DFT results

compound	case	method	remark	result
Si(100)-(2×1), with one H on each dimer atom	SnCl4 adsorbed, 1.18 nm² cell	r²SCAN+rVV10	-	shortest Sn–H distance between the molecule and the surface (Sn in the molecule, H in the surface) 3.02 Å
bare Mo(110) slab	O atom (in C5MoO5; bonded to C; one of 2 alike) of the adsorbed product of the step Mo(CO)6 → Mo(CO)5* + CO*, areal coverage of 0.89 per square nanometer	PBEsol ΔSCF on r²SCAN+rVV10 geometries	its lab check passed, but had no case like this; the product may have lower forms	O 1s BE (vs. EF, one-point calibration to experiment) 532.42 eV
Ti at the Σ3 (111)[1-10] symmetric tilt grain boundary in fcc Cu	one solute atom per 0.66 nm²	RPBE	the same calculation in r2SCAN missed its lab check	segregation energy at the most stable site, relative to a substitutional site in bulk Cu (negative = favorable segregation) 0.01 eV
reaction BCl2I(g) + e⁻ → BCl2(g) + I⁻(g)	-	PBE0-D3(BJ)//ωB97X-D3(BJ)	not checked against measurements	reaction threshold energy from thermochemistry at 0 K 0.44 eV
m-hafnium oxide	vanadium-for-hafnium substitution, net spin moment: 0 μB for charge +1, 1 μB for charge 0	r²SCAN	this method missed its lab check	(+/0) defect level above the top of the valence band 1.33 eV; (+/0) defect level below the bottom of the conduction band 3.26 eV
amorphous Al2O3 surface with an OH density of 7.2 nm⁻²	reaction O-H* + MoO2Br2 → O-MoO2Br* + HBr at a full inhibitor layer of bis(dimethylamino)dimethylsilane (bound by SiMe2(NMe2)2 + H* → SiC4H12N* + C2H7N; 1.8 per nm²), 1.11 nm² supercell, gas pressure 10 Pa	transition-state theory on optB88-vdW//r²SCAN+rVV10	not checked against measurements; an unconfirmed saddle; one patch of a glass that a learned potential made; the slab has a lower form; with estimated vibrations	Arrhenius parameter Ea for the rate constant from the adsorbed state at 400 °C 0.86 eV; log10 of the first-order rate constant for reaction of the adsorbed species, in s⁻¹, at 400 °C 6.8; base-10 logarithm of the reactive sticking coefficient, 400 °C -2.0
Cl on Se's site in free-standing monolayer 2H-WSe2	-	HSE06	not checked against measurements	ΔHf(q = 0) vs Cl2 gas and solid Se 1.49 eV
a-InGaZnO (In:Ga:Zn = 5:1:6)	Zn atom (bonded to 4 O; 3.28 Å from the defect) at an O vacancy holding two H (charge 0; as two H on metals; the missing O was bonded to 1 In, 1 Ga and 1 Zn; nearest metals Zn at 1.9 Å, Ga at 1.9 Å, In at 2.3 Å, Zn at 3.4 Å and Zn at 3.5 Å)	LAK on r²SCAN geometries	such values missed their lab check; a learned potential made the glass	⁶⁷Zn quadrupolar coupling constant C_Q 41.5 MHz